N_O defect near the interface between amorphous HfO2 and the amorphous InGaZn4O7 beneath it, 0.8 Å into the amorphous InGaZn4O7 from interface 2, at a site bonded to 1 Hf + 1 In + 2 Zn, Fermi level at the VBM of amorphous InGaZn4O7, against N2 molecules and O2 molecules by HSE06 (remark: one site in one model; includes a wider rearrangement of the stack; not checked against measurements) => formation energy (q = +5) -5.70 eV, formation energy (q = +1) 2.43 eV
SiH* on Si-terminated Mo3Si(110) precovered with 14.8 Si*/nm², 1.35 nm² surface supercell by RPBE//rev-vdW-DF2 (remark: the same calculation in rev-vdW-DF2 missed its lab check on clean surfaces; an adsorbed state may be short-lived; the layer has a lower arrangement that the search missed) => formation energy ΔE_f with respect to gaseous SiH4 and H2 0.34 eV, adsorption energy difference from the bare surface (positive if weaker) 0.72 eV